| Crystal | System | Theory | Remark | Result |
|---|---|---|---|---|
| a shorted capacitor of polar (Pca21) Hf0.5Zr0.5O2 (111) between Ru(0001) electrodes | 6 cation planes thick, ordered alloy, at -1% biaxial strain, hcp Ru strained to fit the film, abrupt single-domain model, polarization counted from cubic fluorite | PBEsol on r²SCAN+rVV10 geometries | the same calculation in HSE06 missed its lab check | electron Schottky barrier height with polarization pointing away from the interface 1.55 eV; φBn at the interface where P points from the film into the electrode 1.76 eV; hole barrier Φh at the interface with negative bound polarization charge 2.49 eV; Schottky barrier for holes ΦBp (P toward the contact) 2.29 eV |
| wurtzite Al0.67Sc0.33N(0001) capacitor with N-terminated WN(0001) electrodes under short-circuit boundary conditions | 8-cation-plane alloy film, zigzag-chain minority-cation order, NiAs-type WN strained to match, abrupt contacts, single-domain state | HSE06 band edges on the r²SCAN+rVV10 line-up | this method missed its lab check; an electrode reconstructed; a band edge is near the Fermi level in r2SCAN+rVV10, so carriers may spill into the film | electron Schottky barrier height with polarization pointing away from the interface 3.03 eV; φBn at the interface where P points from the film into the electrode 3.42 eV; hole barrier Φh at the interface with negative bound polarization charge 1.22 eV; Schottky barrier for holes ΦBp (P toward the contact) 0.84 eV |
| a shorted capacitor of wurtzite AlN (0001) between C-ended TiC(111) electrodes | 8 cation planes thick, rock-salt TiC strained to fit the film, abrupt single-domain model | r²SCAN+rVV10 | the same calculation in HSE06 missed its lab check | electron Schottky barrier height with polarization pointing away from the interface 1.36 eV; φBn at the interface where P points from the film into the electrode 4.07 eV; hole barrier Φh at the interface with negative bound polarization charge 3.63 eV; Schottky barrier for holes ΦBp (P toward the contact) 0.92 eV |
| a shorted capacitor of wurtzite Al0.67Sc0.33N (0001) on Pt(111) and under Ti-ended TiN(111) | 8 cation planes thick, ordered alloy with zigzag chains of the rarer cation, fcc Pt and rock-salt TiN strained to fit the film, abrupt single-domain model, polarized toward the top interface | PBEsol with a finer k-mesh on r²SCAN+rVV10 geometries | the same calculation in HSE06 missed its lab check; the top electrode is strained by up to 5.6% | electron Schottky barrier height with polarization pointing away from the interface 1.56 eV; φBn at the interface where P points from the film into the electrode 1.44 eV; hole barrier Φh at the interface with negative bound polarization charge 1.25 eV; Schottky barrier for holes ΦBp (P toward the contact) 1.37 eV |
| a shorted capacitor of wurtzite Al0.67Sc0.33N (0001) between N-ended ZrN(111) electrodes | 8 cation planes thick, ordered alloy with zigzag chains of the rarer cation, rock-salt ZrN strained to fit the film, abrupt single-domain model | self-consistent HSE06 on r²SCAN+rVV10 geometries | the same calculation in HSE06 missed its lab check; an electrode reconstructed; a hybrid is unreliable in the metal | electron Schottky barrier height with polarization pointing away from the interface 2.55 eV; φBn at the interface where P points from the film into the electrode 1.67 eV; hole barrier Φh at the interface with negative bound polarization charge 1.49 eV; Schottky barrier for holes ΦBp (P toward the contact) 2.37 eV |
| (001)-oriented polar orthorhombic Hf0.5Zr0.5O2 (space group Pca2_1) between short-circuited (110)-oriented molybdenum electrodes | 8 cation planes thick, ordered alloy, bcc Mo strained to fit the film, abrupt single-domain model, polarization counted from cubic fluorite, with 1 O removed for each outermost cation at its top interface, polarized toward the top interface | r²SCAN+rVV10 | the same calculation in HSE06 missed its lab check | electron Schottky barrier height with polarization pointing away from the interface 1.44 eV; φBn at the interface where P points from the film into the electrode 0.43 eV; hole barrier Φh at the interface with negative bound polarization charge 3.13 eV; Schottky barrier for holes ΦBp (P toward the contact) 4.15 eV |
| a shorted capacitor of tetragonal (P4mm) BaTiO3 (001) between MoO2-ended SrMoO3(001) electrodes | 17 cation planes thick, ending in BaO, cubic perovskite SrMoO3 strained to fit the film, abrupt single-domain model | spin-polarized r²SCAN+rVV10 on geometries relaxed without spin | the same calculation in HSE06 missed its lab check; carriers spilled into the film in r2SCAN+rVV10, so barriers and fields reflect a pinned band edge, not the interface | electron Schottky barrier height with polarization pointing away from the interface 0.14 eV; φBn at the interface where P points from the film into the electrode -0.29 eV; hole barrier Φh at the interface with negative bound polarization charge 2.07 eV; Schottky barrier for holes ΦBp (P toward the contact) 2.50 eV |
| (001)-oriented polar orthorhombic Hf0.5Zr0.5O2 (space group Pca2_1) between short-circuited (110)-oriented tungsten electrodes | 8 cation planes thick, ordered alloy, bcc W strained to fit the film, abrupt single-domain model, polarization counted from cubic fluorite, with 1/2 O added and 1/2 H added for each outermost cation at its top interface, polarized toward the top interface | RPBE on r²SCAN+rVV10 geometries | the same calculation in HSE06 missed its lab check | electron Schottky barrier height with polarization pointing away from the interface 1.37 eV; φBn at the interface where P points from the film into the electrode 1.45 eV; hole barrier Φh at the interface with negative bound polarization charge 2.79 eV; Schottky barrier for holes ΦBp (P toward the contact) 2.70 eV |
| metal-ferroelectric-metal stack of (001)-oriented P4mm PbTiO3 and Pt(001) electrodes at zero bias | 17 cation planes thick, ending in TiO2, fcc Pt strained to fit the film, abrupt single-domain model, with Zr in place of all the outermost cations at its top interface, polarized toward the top interface | LDA on r²SCAN+rVV10 geometries | the same calculation in HSE06 missed its lab check; a band edge is near the Fermi level in r2SCAN+rVV10, so carriers may spill into the film | electron Schottky barrier height with polarization pointing away from the interface 0.80 eV; φBn at the interface where P points from the film into the electrode 1.47 eV; hole barrier Φh at the interface with negative bound polarization charge 0.87 eV; Schottky barrier for holes ΦBp (P toward the contact) 0.19 eV |
| short-circuited IrAl/PbTiO3/IrAl (001) heterostructure with Ir-terminated IrAl and with PbTiO3 in the tetragonal P4mm phase | thickness 17 cation planes, terminated by PbO, IrAl in the CsCl structure strained to match the ferroelectric, abrupt junctions, single-domain state | TASK on r²SCAN+rVV10 geometries | the same calculation in HSE06 missed its lab check; the electrode is strained by up to 8.3%; sensitive to the k-mesh | electron Schottky barrier height with polarization pointing away from the interface 1.01 eV; φBn at the interface where P points from the film into the electrode 0.91 eV; hole barrier Φh at the interface with negative bound polarization charge 1.53 eV; Schottky barrier for holes ΦBp (P toward the contact) 1.63 eV |
| a shorted capacitor of tetragonal (P4mm) KNbO3 (001) between Rh(001) electrodes | 17 cation planes thick, ending in KO, fcc Rh strained to fit the film, abrupt single-domain model | r²SCAN+rVV10 | the same calculation in HSE06 missed its lab check; a band edge is near the Fermi level in r2SCAN+rVV10, so carriers may spill into the film | electron Schottky barrier height with polarization pointing away from the interface 0.81 eV; φBn at the interface where P points from the film into the electrode 0.16 eV; hole barrier Φh at the interface with negative bound polarization charge 1.17 eV; Schottky barrier for holes ΦBp (P toward the contact) 1.82 eV |
| zero-bias junction of FE HfO2(001) (Pca2_1) with B-terminated TiB2(0001) on both sides | single-domain film of 8 cation layers, sharp interfaces, TiB2 (AlB2 structure) strained to the film lattice, P relative to cubic fluorite | PBEsol on r²SCAN+rVV10 geometries | the same calculation in HSE06 missed its lab check | electron Schottky barrier height with polarization pointing away from the interface 2.18 eV; φBn at the interface where P points from the film into the electrode 2.65 eV; hole barrier Φh at the interface with negative bound polarization charge 2.30 eV; Schottky barrier for holes ΦBp (P toward the contact) 1.84 eV |
| short-circuited SrRuO3/PbTiO3/SrRuO3 (001) capacitor with a tetragonal P4mm film and RuO2-terminated electrodes | tFE = 9 cation layers, PbO-terminated, cubic perovskite SrRuO3 strained to the FE lattice, sharp interfaces, single domain | HSE06 band edges on the r²SCAN+rVV10 line-up | this method missed its lab check; the film is so thin that its interfaces distort its middle | electron Schottky barrier height with polarization pointing away from the interface 1.42 eV; φBn at the interface where P points from the film into the electrode 0.82 eV; hole barrier Φh at the interface with negative bound polarization charge 1.36 eV; Schottky barrier for holes ΦBp (P toward the contact) 1.96 eV |
| a shorted capacitor of polar (Pca21) HfO2 (001) between Al(111) electrodes | 8 cation planes thick, fcc Al strained to fit the film, abrupt single-domain model, polarization counted from cubic fluorite | TASK on r²SCAN+rVV10 geometries | the same calculation in HSE06 missed its lab check; the electrode is strained by up to 7.3% | electron Schottky barrier height with polarization pointing away from the interface 2.18 eV; φBn at the interface where P points from the film into the electrode 2.32 eV; hole barrier Φh at the interface with negative bound polarization charge 3.64 eV; Schottky barrier for holes ΦBp (P toward the contact) 3.51 eV |
| w-Al0.67Sc0.33N(0001) capacitor (Pt(111) electrodes, shorted, V = 0) | 8 cation planes thick, ordered alloy with zigzag chains of the rarer cation, fcc Pt strained to fit the film, abrupt single-domain model, with 1/3 N added for each outermost cation at its top interface, polarized toward the top interface | LDA on r²SCAN+rVV10 geometries | the same calculation in HSE06 missed its lab check | electron Schottky barrier height with polarization pointing away from the interface 1.47 eV; φBn at the interface where P points from the film into the electrode 1.80 eV; hole barrier Φh at the interface with negative bound polarization charge 1.30 eV; Schottky barrier for holes ΦBp (P toward the contact) 0.97 eV |
| zero-bias junction of FE HfO2(001) (Pca2_1) with N-terminated NbN(111) on both sides | 8 cation layers thick, NbN (NaCl structure) strained to the film's in-plane lattice, single-domain state, abrupt interfaces, polarization zero at cubic fluorite | PBEsol with a finer k-mesh on r²SCAN+rVV10 geometries | the same calculation in HSE06 missed its lab check; an electrode reconstructed | electron Schottky barrier height with polarization pointing away from the interface 2.75 eV; φBn at the interface where P points from the film into the electrode 3.67 eV; hole barrier Φh at the interface with negative bound polarization charge 1.74 eV; Schottky barrier for holes ΦBp (P toward the contact) 0.82 eV |
| metal-ferroelectric-metal stack of (111)-oriented Pca2_1 Hf0.5Zr0.5O2 and Rh(111) electrodes at zero bias | 8-cation-layer film, cation-ordered, fcc Rh electrodes strained to the film's lattice, monodomain, sharp interfaces, polarization referenced to the cubic fluorite phase | LDA on r²SCAN+rVV10 geometries | the same calculation in HSE06 missed its lab check | electron Schottky barrier height with polarization pointing away from the interface 1.75 eV; φBn at the interface where P points from the film into the electrode 1.84 eV; hole barrier Φh at the interface with negative bound polarization charge 2.22 eV; Schottky barrier for holes ΦBp (P toward the contact) 2.13 eV |
| metal-ferroelectric-metal stack of (111)-oriented Pca2_1 HfO2 and Cu(111) electrodes at zero bias | 6 cation layers, mismatch taken up by straining the fcc Cu, abrupt interfaces, no domain walls, P = 0 taken at cubic fluorite | LDA on r²SCAN+rVV10 geometries | the same calculation in HSE06 missed its lab check; the electrode is strained by up to 6.2%; an electrode reconstructed | electron Schottky barrier height with polarization pointing away from the interface 1.55 eV; φBn at the interface where P points from the film into the electrode 1.39 eV; hole barrier Φh at the interface with negative bound polarization charge 2.72 eV; Schottky barrier for holes ΦBp (P toward the contact) 2.88 eV |
| m-phase (P21/c) ZrO2(001) capacitor with W(110) top and bottom electrodes shorted together | 8 cation planes thick, clamped to the polar phase's lattice, twofold axis a along the polar phase's long axis, bcc W strained to fit the film, abrupt single-domain model | TASK on r²SCAN+rVV10 geometries | the same calculation in HSE06 missed its lab check | interfacial EC − EF (top and bottom average) 1.23 eV; (Φp,top + Φp,bottom)/2 3.73 eV |
| a shorted capacitor of polar (Pca21) Hf0.5Zr0.5O2 (111) between W-ended WN(0001) electrodes | 6 cation planes thick, ordered alloy, NiAs-type WN strained to fit the film, abrupt single-domain model, polarization counted from cubic fluorite | spin-polarized r²SCAN+rVV10 on geometries relaxed without spin | the same calculation in HSE06 missed its lab check | electron Schottky barrier height with polarization pointing away from the interface 1.35 eV; φBn at the interface where P points from the film into the electrode 1.97 eV; hole barrier Φh at the interface with negative bound polarization charge 3.22 eV; Schottky barrier for holes ΦBp (P toward the contact) 2.60 eV |
| short-circuited CoSi2(111)/Al0.75Y0.25N(0001)/CoSi2(111) capacitor with a wurtzite film and Si-terminated electrodes | 8 cation planes thick, ordered alloy with zigzag chains of the rarer cation, fluorite-type CoSi2 strained to fit the film, abrupt single-domain model | HSE06 band edges on the r²SCAN+rVV10 line-up | this method missed its lab check; an electrode reconstructed | electron Schottky barrier height with polarization pointing away from the interface 1.06 eV; φBn at the interface where P points from the film into the electrode 1.63 eV; hole barrier Φh at the interface with negative bound polarization charge 2.99 eV; Schottky barrier for holes ΦBp (P toward the contact) 2.42 eV |
| short-circuited Hf(0001)/wurtzite Al0.67Sc0.33N(0001)/Hf(0001) capacitor | monodomain ordered-alloy slab of 8 cation planes, minority cations forming zigzag chains, hcp Hf strained to be commensurate with the slab | TASK on r²SCAN+rVV10 geometries | the same calculation in HSE06 missed its lab check; an interface reacted; a band edge is near the Fermi level in r2SCAN+rVV10, so carriers may spill into the film | electron Schottky barrier height with polarization pointing away from the interface 0.30 eV; φBn at the interface where P points from the film into the electrode 1.12 eV; hole barrier Φh at the interface with negative bound polarization charge 3.53 eV; Schottky barrier for holes ΦBp (P toward the contact) 2.71 eV |
| shorted Hf0.5Zr0.5O2 FeCAP (Pca21 phase, (001) orientation) with TiN(110) on both sides | 8 cation layers, ordered alloy, rock-salt TiN strained to match the film, abrupt interfaces, single domain, polarization referenced to cubic fluorite | HSE06 band edges on the r²SCAN+rVV10 line-up | this method missed its lab check | electron Schottky barrier height with polarization pointing away from the interface 2.26 eV; φBn at the interface where P points from the film into the electrode 1.13 eV; hole barrier Φh at the interface with negative bound polarization charge 3.47 eV; Schottky barrier for holes ΦBp (P toward the contact) 4.60 eV |
| a shorted capacitor of tetragonal (P4mm) PbZr0.5Ti0.5O3 (001) between SrO-ended SrNbO3(001) electrodes | 17 cation planes thick, ending in (Zr,Ti)O2, ordered alloy, cubic perovskite SrNbO3 strained to fit the film, abrupt single-domain model | HSE06 band edges on the r²SCAN+rVV10 line-up | this method missed its lab check; sensitive to the k-mesh; carriers spilled into the film in r2SCAN+rVV10, so barriers and fields reflect a pinned band edge, not the interface | electron Schottky barrier height with polarization pointing away from the interface 0.69 eV; φBn at the interface where P points from the film into the electrode -0.18 eV; hole barrier Φh at the interface with negative bound polarization charge 2.85 eV; Schottky barrier for holes ΦBp (P toward the contact) 3.72 eV |